Calculated properties

A (001) film of Pd6NiAl2 (about 12 Å thick ({110} on the underlying tetragonal axes), with In for the outermost Al) was studied in vdW-DF-cx, where its computed band gap equals 0.00 eV.

As substituting for Si (5-fold site) in Ca2Pt4GaSi3 in C222 (1 in 9) was studied in HSE06 (remark: doubtful: it includes the strain energy of another functional's geometry), where its ΔE_sub equals 0.14 eV.

Within r2SCAN+D3(BJ)-ATM, Sn(Zn) in stannite Cu2ZnSiTe4 (1 in 4) (remark: doubtful) is found to have a M_tot per cell of 0.222 μ_B and a maximum local spin moment of 0.030 μ_B.

The (0 1 0) face of InBiO4 in Cmmm (10.6 Å film) was studied in WC, where its ionization energy equals 7.30 eV.

Within r2SCAN, Y2Cu3InGa4 in P-4m2 is found to have a N(E) within ~0.4 eV of EF of 0.339 states/eV per atom.

Within r2SCAN+rVV10, Co(Rh) (site 2 of 2) in NbRh in Pmma (1 in 12) is found to have a N(E) within ~0.4 eV of EF of 0.870 states/eV per atom.

A neutral Ag-on-Na antisite (site 2 of 2) in Na2AgPbCl6 in R3 (30-atom cell) was studied in BEEF-vdW, where its N(E) within ~0.4 eV of EF equals 0.374 states/eV per atom.

Zr5TaCoGa2 in Cm (close pair) was studied in rMS-RPBEl, where its N(E) within ~0.4 eV of EF equals 0.972 states/eV per atom.

A neutral Ca vacancy in CaScAu4Al2 in R-3m (32-atom cell) was studied in HSE06, where its N(E) within ~0.4 eV of EF equals 0.376 states/eV per atom.

Neutral Va(Sn) (site 4 of 5) in Sn5Ge10Si in P3m1 (48-atom cell) was studied in r2SCAN, where its average outward relaxation of the first-neighbor shell around the defect equals -0.559 Å and its displacement d_max of the most displaced host atom equals 0.606 Å.

A neutral H interstitial in SrIrCoO6 in P312 (27-atom cell) was studied in PBEsol, where its N(E) within ~0.4 eV of EF equals 0.651 states/eV per atom, its near-EF spin polarization equals -0.30 %, its M_tot per cell equals 1.173 μ_B and its maximum local spin moment equals 0.301 μ_B.

Within HSE06, the (1 1 0) face of Ag5Te2Se in C2/c (8.7 Å film) is found to have a computed band gap of 0.22 eV.

V substituting for Ta in Ti3TaIn2 in P4/mmm (1 in 4) was studied in r2SCAN, where its N(E) within ~0.4 eV of EF equals 0.800 states/eV per atom.

Within HISS, La(Ti) in hexagonal close-packed Ti (1 in 36) is found to have a N(E) within ~0.4 eV of EF of 0.643 states/eV per atom.

Y4ZnAl in P4/mmm was studied in PET-OMat-S (machine-learned potential), where its polycrystalline shear modulus in the Voigt-Reuss-Hill approximation equals 26.05 GPa, its VRH Young's modulus equals 66.32 GPa, its C11 equals 73.32 GPa, its C12 equals 34.33 GPa, its C13 equals 40.69 GPa and its C33 equals 60.78 GPa.

Within PBEsol, K3ScH5F in P1 is found to have a ΔEf of -0.79 eV/atom.

Within LDA, a neutral Sc vacancy in LaScTl2Se4 in P2/m (32-atom cell, from the pure elements) (remark: doubtful: it includes the strain energy of another functional's geometry) is found to have an E_f of 6.32 eV.

Within OFR2, the (0001) surface of Ta2MoCo9 in P-3m1 (18.6 Å film) is found to have a N(E) within ~0.2 eV of EF of 1.055 states/eV per atom.

Hf(Ta) (site 1 of 2) in TiTaC in R3m (1 in 8) was studied in r2SCAN, where its a-axis lattice constant equals 6.136 Å, its unit cell dimension c equals 15.04 Å, its average bond length at the dopant site (3 nearest neighbors) equals 2.260 Å and its change in average atomic volume equals 1.194 %.

The (1 0 0) face of SrCa2Pd2 in P4/mbm (15.8 Å film) was studied in PBEsol, where its surface energy σ equals 0.73 J m⁻².

Ti2Pt3Ni3 in Pmmm was studied in PBEsol, where its N(E) within ~0.4 eV of EF equals 0.564 states/eV per atom.

Within MACE-MPA-0 (machine-learned potential), CsRhSe2 in R3m is found to have a lowest zone-center optical phonon frequency (negative if imaginary) of 52.21 cm-1.

Within HSE06, the (1 1 0) face of V4Cr5 in I4/mmm (6.1 Å film) is found to have a N(E) within ~0.2 eV of EF of 0.777 states/eV per atom.

Within SevenNet-0 (machine-learned potential), Ca2PtAl3 in R-3m is found to have a polycrystalline shear modulus in the Voigt-Reuss-Hill approximation of 22.05 GPa, a VRH Young's modulus of 60.67 GPa, a C11 of 104.5 GPa, a C12 of 63.60 GPa, a C13 of 67.71 GPa and a C33 of 127.8 GPa.

Within PBEsol, the (1 1 0) face of RhNi4Al5 in P4/mmm (8.2 Å film) is found to have a N(E) within ~0.2 eV of EF of 0.533 states/eV per atom.

The (010) surface of CaAgSb in Pnma (6.8 Å film) was studied in PET-MAD-S 1.6 (machine-learned potential), where its surface energy σ equals 0.83 J m⁻².

Cd2BiSbO6 in R3 was studied in SevenNet-l3i5 (machine-learned potential), where its volume per atom equals 14.3 Å3/atom.

Within HSE06, Mg2Pd3Zn4 in C2/m (remark: doubtful: it includes the strain energy of another functional's geometry) is found to have a ΔEf of -0.57 eV/atom.

The (1 0 1) face of MgCu2Zn4 in I4/mmm (7.7 Å film) was studied in PBEsol+D3(BJ), where its N(E) within ~0.2 eV of EF equals 0.369 states/eV per atom.

Se(P) (site 1 of 4) in Ga5AlP6 in Pmm2 (1 in 12) was studied in r2SCAN, where its a-axis lattice constant equals 3.871 Å, its b equals 11.82 Å, its unit cell dimension c equals 5.393 Å, its average bond length at the dopant site (4 nearest neighbors) equals 2.523 Å and its change in average atomic volume equals 1.296 %.

Within r2SCAN+SOC, the (010) surface of Ca3Pt4Si2 in C2/m (4.2 Å film) is found to have a work function of 3.31 eV.

Neutral Ti(Pd) (5-fold site) in Sr2TiPd3As4 in P-4m2 (40-atom cell) was studied in r2SCAN, where its N(E) within ~0.4 eV of EF equals 0.501 states/eV per atom.